Simulation summary

| Formula | Symmetry | System | Theory | Remark | Effective mass of electrons [m0] | expt. |
|---|---|---|---|---|---|---|
| PdNa$_2$C$_2$ | P$\bar{3}$m1, No. 164 | at 10 GPa | r2SCAN | - | 0.19 | - |
| 24R-ZnS | - | +1% uniaxial strain along [0001] | PBEsol | - | 0.17 | unstrained ZnS (phase not stated): electron mass = 0.28 m_e (at Γ) |
| ZrSSe | - | two-dimensional (2D) nanosheet | vdW-DF-C09 | - | 1.03 | - |
| ordered Ga$_{0.75}$Al$_{0.25}$As | Pmm2, No. 25 | - | PBEsol | - | 0.05 | - |
| Zn$_2$GeSiN$_4$ | Pc, No. 7 | - | LDA | - | 0.26 | - |
| SnZrHfS$_6$ | P3m1, No. 156 | - | LAK | - | 0.66 | - |
| SnHf$_2$GeO$_8$ | P2, No. 3 | - | r2SCAN | - | 0.51 | - |
| TaAlO$_4$ | Cmc2$_1$, No. 36 | - | PBEsol | doubtful | 2.17 | - |
| Cd$_2$MgSe$_3$ | P2$_1$, No. 4 | -0.5% uniaxial strain along [010] | r2SCAN | - | 0.15 | - |
| SnTiBa$_2$O$_6$ | P4/mmm, No. 123 | +2.4% uniaxial strain along [001], other dimensions held | PBE | - | 0.28 | - |
| GaB$_3$As$_3$Sb | Pmm2, No. 25 | - | PBEsol | doubtful: the gap is so narrow that the bands may be inverted | 0.28 | - |
| ε-GaTe | P-6m2 | - | PBE+D3(BJ) | doubtful: the gap is so narrow that the bands may be inverted | 0.35 | - |
| Al2O3 | R3m | -2.4% uniaxial strain along [0001] | PBEsol | - | 0.37 | - |
| ordered W$_{0.25}$Mo$_{0.75}$S$_2$ | Imm2, No. 44 | +1% biaxial strain in the (010) plane, other dimensions held | PBE+D3(BJ) | doubtful | 0.62 | - |
| SnGe$_2$SiO$_8$ | Imm2, No. 44 | - | r2SCAN | - | 0.29 | - |
| ordered Ta$_{0.5}$Nb$_{0.5}$N | C2, No. 5 | -3.6% uniaxial strain along [100], other dimensions held | WC | doubtful: the gap is so narrow that the bands may be inverted | 0.46 | - |
| AlGa$_2$InSe$_6$ | Cm, No. 8 | - | PBEsol | - | 0.17 | - |
| Mg$_2$H$_2$GeO$_5$ | Imm2, No. 44 | - | PBE+D3(BJ) | - | 0.45 | - |
| KBiHf2O6 | I-42m | - | PBE | - | 0.46 | - |
| PbAs$_2$Se$_2$Te$_2$ | R$\bar{3}$m, No. 166 | - | LDA | doubtful: the gap is so narrow that the bands may be inverted | 0.08 | - |
| ordered W$_{0.25}$Mo$_{0.75}$Te$_2$ | Pmm2, No. 25 | - | TASK | doubtful | 0.52 | - |
| RbMg2AsSe | I-4m2 | - | PBE | - | 0.14 | - |
| Hf$_2$LaNaO$_6$ | I$\bar{4}$2m, No. 121 | -2% biaxial strain in the (110) plane | PBE | doubtful | 1.14 | - |
| Sr2HfSnO6 | C2/m | - | LAK | - | 0.40 | - |